Formula  Symmetry  Method  Density of electronic states at ε_F [per eV per atom]
Ca2AuZn4Ga3  P-4m2  r²SCAN  0.39
Ti4Ni15Cu  P4/mmm  r²SCAN  0.34
Ba2YReO6  Fm-3m  r²SCAN  0.40
CuAu14Al  Amm2  r²SCAN  0.29
La6SbP2Se3  C2/m  r²SCAN+rVV10  0.39
BaYPd2P2  P-3m1  r²SCAN  0.22
Sc5IrAu4  P4/mmm  r²SCAN  0.60
Nb14WGa  P4/mmm  r²SCAN  1.14
HfRhPtZn  F-43m  r²SCAN  0.66
Ta5VRu6  Immm  r²SCAN  0.60
TiCu2Zn  F-43m  r²SCAN  0.44
Ba2PdPt4As3  P-4m2  r²SCAN  0.50